Computed values

TiZrTe₂Se₂ (#10) by rev-vdW-DF2 -> volume per atom 26.0 Å³ per atom
monoclinic ZrO₂ (#14), Ge on the O site (3-fold site), 1/16 substitution by HSE06 hybrid DFT -> a-axis length 5.224 Å, cell parameter along the b axis 5.314 Å, c-axis lattice parameter 5.328 Å, ⟨d_NN⟩ (dopant site, 3-fold coordination) 2.354 Å, change in cell volume per atom 3.582 %
AlMo₂N (#194) by WC -> density of states within about 0.4 eV of the Fermi energy 0.684 states/eV per atom
TlCsO₂ (#166), (112̄0) surface plane, 7.1 Å thick film by HSE06 hybrid DFT -> theoretical smallest valence-to-conduction band gap at the same k-point 3.078 eV